Simulation summary

1. intermediate 2 of the aqueous MoO2(OH)-OMoO2OH + HF reaction (Mo-O bond breaking, cluster model of MoO3), 6 further explicit waters, etchant at 1 mol/L, a path on which the metal first binds the new group; at this point: with the bond whole and a new group other than water on the metal: ωB97M-V/SMD//B3LYP-D4 Mo–O(leaving group) Wiberg bond index 0.64, IAO charge on the central Mo atom 1.94 e, net atomic charge of the leaving O from IAO population analysis -0.81 e, Wiberg bond order (WBO) of the new molybdenum–fluorine bond 0.58
2. second activated complex formed as HF splits the molybdenum–oxygen bond of MoO2(OH)-OMoO2OH (a cluster mimicking MoO3) in aqueous solution, 2 further explicit waters, etchant at 1 mol/L, a path on which the metal first binds the new group; at this point: Mo-O breaks and H transfer: ωB97M-V/SMD//B3LYP-D4 Mo–O(leaving group) Wiberg bond index 0.04, IAO charge on the central Mo atom 1.99 e, net atomic charge of the leaving O from IAO population analysis -0.59 e
3. the first transition state in the aqueous cleavage of the Mo-O bond of MoO2(OH)-OMoO2OH (a cluster model of MoO3) by oxalic acid, 3 further explicit waters, etchant at 1 mol/L, a path on which the metal first binds the new group; at this point: Mo-O forms: ωB97M-V/SMD//B3LYP-D4 Mo–O(leaving group) Wiberg bond index 0.70, IAO charge on the central Mo atom 1.91 e, net atomic charge of the leaving O from IAO population analysis -0.76 e